{"compound": "Ti3Fe6Sn2C", "space_group": "P-3m1", "method": "PET-OMat-S (machine-learned potential)", "single-crystal elastic constant C44 [GPa]": 60.69}
{"compound": "Sr2LaIrO6", "space_group": "R-3", "method": "MACE-MPA-0 (machine-learned potential)", "heat of formation [eV/atom]": -2.44}
{"compound": "ordered AlAs0.5Sb0.5", "space_group": "R3m, No. 160", "method": "PBEsol", "directional harmonic mean hole mass ⟨1/mh*⟩⁻¹ [m_0]": 0.204}
{"compound": "ScSbSeTe2", "space_group": "P2_1/m, No. 11", "system": "-1.5% (001) biaxial strain", "method": "r²SCAN+D3(BJ)", "CBM effective mass [m_0]": 0.65}
{"compound": "CrHf4NbN6", "space_group": "P-3m1, No. 164", "method": "LAK", "net magnetic moment μ [μB/atom]": 0.17}
{"compound": "BeHg3Zn2S6", "space_group": "Cm, No. 8", "method": "LDA", "directional harmonic mean hole mass ⟨1/mh*⟩⁻¹ [m_0]": 0.175}
{"compound": "YRu3Si2", "space_group": "P6/mmm, No. 191", "system": "-1.5% (10-10) biaxial strain", "method": "PBEsol", "volume [Å³/atom]": 15.5}
{"compound": "Sn2WCrS8", "space_group": "Pmm2, No. 25", "method": "r²SCAN", "theoretical band gap [eV]": 0.00}